Computed values

perovskite CsCaCl3, +3% biaxial strain in the (110) plane by PET-MAD-S 1.6+D3(BJ) (machine-learned potential) → V/N 32.2 Å^3/atom
Hf3O8 (Cmmm) by DFT-LDA → V/N 13.1 Å^3/atom
Bi2TeSe (P3m1), -1.5% uniaxial strain along [1-100] by PET-MAD-S 1.6+D3(BJ) (machine-learned potential) → V/N 32.1 Å^3/atom
TaPtSe4 (P2/m) by PBE+D3(BJ) → V/N 21.7 Å^3/atom